Calculated properties

crystal	case	functional	remark	segregation energy from its most stable site in bulk Mo (negative if bound) (most stable site) [eV]
bcc Mo Σ3(110) twist GB with S solute	areal solute density 1.19 atoms/nm²	DFT (PBEsol)	the same calculation in r2SCAN missed its lab check	-0.53